DFT results

[DFT-r2SCAN] Ca3Pt7B2 (R-3m): net moment = 0.00 μB/atom